Calculated properties

formula & symmetry & case & method & electron effective mass m* [mₑ] \\
\hline
rock-salt CsF & Fm-3m & pressure: 3 GPa & TASK & 0.56 \\